| Formula | Symmetry | Method | Result |
|---|---|---|---|
| CrTaO₄ | I4₁md, No. 109 | r2SCAN | density 7.57 g/cm3; E_hull (compound itself excluded from the hull) -17 meV per atom; cohesive energy per atom 6.64 eV atom⁻¹ |
| Mn₃GeC | Pm3̄m, No. 221 | r2SCAN | density 6.48 g/cm3; E_hull (compound itself excluded from the hull) 53 meV per atom; cohesive energy per atom 4.33 eV atom⁻¹; N(E_F) 0.67 per eV per atom |
| CaZn₂O₃ | Imm2, No. 44 | r2SCAN+rVV10 | density 4.59 g/cm3; E_hull (compound itself excluded from the hull) 104 meV per atom; cohesive energy per atom 4.45 eV atom⁻¹ |
| HfTaV₄ | F4̄3m, No. 216 | r2SCAN | density 10.02 g/cm3; E_hull (compound itself excluded from the hull) 48 meV per atom; cohesive energy per atom 5.52 eV atom⁻¹; N(E_F) 1.48 per eV per atom |